Compound; System; Functional; Shortest bond length Si-F [Å]; Longest bond length Si-F [Å]; Bond length Si-O (to the surface) [Å]; Bond length Si-Hf (to the surface) [Å]; Height above the adsorbate-free surface's top heavy atom [Å]
(-111)-oriented monoclinic HfO2 after surface hydroxylation (2.3 × 10¹⁴ terminal and 2.3 × 10¹⁴ bridging OH groups/cm²); Si atom (bonded to 2 F, and to O and Hf of the surface) of intact adsorbed SiF2, at a coverage of 0.76/nm²; r2SCAN+rVV10; 1.61; 1.69; 1.76; 2.82; 0.6